Simulation summary

Crystal & System & Functional & Remark & Quadrupole coupling C_Q of ⁶⁷Zn [MHz] \\
\hline
InGaZnO$_4$ quenched into the amorphous state at 3 K ps⁻¹ & Zn atom (bonded to 4 O; 3.62 Å from the defect) at an O vacancy (charge 0; the missing O was bonded to 2 Ga and 1 Zn; nearest metals Zn at 1.4 Å, Ga at 1.6 Å, Ga at 2.6 Å, Ga at 3.2 Å and Zn at 3.5 Å) & HSE06 on r2SCAN geometries & such values missed their lab check; a learned potential made the glass & 9.6 \\